Computed values

Q: What does PET-OMat-S (machine-learned potential) give for Cu substituting for Ni in NiP2 (Pnnm) (1 in 8)?
A: The substitution energy E_sub is 1.56 eV.